Calculations on monoclinic KPS2 (Cc) with r2SCAN+rVV10 yield a calculated band gap Eg of 2.8 eV.
With r2SCAN+rVV10, we obtain for orthorhombic Tl2BaSnTe4 (Pnma) a cell volume per atom of 38 Å^3/atom.